Calculated properties

Task: estimate the SevenNet-0+D3(BJ) (machine-learned potential) result for Ga₃InAs₄ (Cc).
Answer: mean atomic volume 24.2 Å³/atom